DFT results

Crystal  Space group  Method  Result
In7WSe20  P1  HSE06  theoretical direct band gap 1.13 eV
ZnMgTe2  No. 31  HSE06  theoretical direct band gap 2.70 eV; theoretical energy gap including spin-orbit interaction 2.42 eV
AlCd2CuTe4  No. 121  HSE06  theoretical direct band gap 1.84 eV; theoretical energy gap including spin-orbit interaction 1.58 eV
Hg2AgCs2Br8  No. 12  HSE06  theoretical direct band gap 1.27 eV